First-principles data

h-BN-like Zn0.67Mg0.33O with 8.33% In and 4.17% compensating vacancies on the cation sublattice, constrained to be planar (zero external stress, random alloy modelled by one Zn26Mg16In4O48 SQS) was studied in r2SCAN+rVV10, where its average Bader charge per Zn atom equals 1.30 e, its average Bader charge per Mg atom equals 1.74 e, its average Bader charge per In atom equals 1.88 e and its average Bader charge per O atom equals -1.44 e.
Within r2SCAN+rVV10, zinc blende ZnO doped with Ga on 4.17% of cation sites, charge-compensated by cation vacancies on 2.08% of cation sites (zero external stress, random alloy modelled by one Zn45Ga2O48 SQS) is found to have an average Bader charge per Zn atom of 1.28 e, an average Bader charge per Ga atom of 1.90 e and an average Bader charge per O atom of -1.28 e.
Within r2SCAN+rVV10, zinc blende Zn0.67Mg0.33O doped with Sc on 12.5% of cation sites, charge-compensated by cation vacancies on 6.25% of cation sites (zero external stress, random alloy modelled by one Zn23Mg16Sc6O48 SQS) is found to have an average Bader charge per Zn atom of 1.26 e, an average Bader charge per Mg atom of 1.73 e, an average Bader charge per Sc atom of 2.02 e and an average Bader charge per O atom of -1.43 e.
the zinc-blende phase of Zn0.67Mg0.33O in which lithium substitution for 8.33% of the cations is compensated by vacancies on 4.17% of the oxygen sublattice (zero external stress, random alloy modelled by one Zn28Mg16Li4O46 SQS) was studied in r2SCAN+rVV10, where its average Bader charge per Zn atom equals 1.25 e, its average Bader charge per Mg atom equals 1.73 e, its average Bader charge per Li atom equals 0.89 e and its average Bader charge per O atom equals -1.44 e.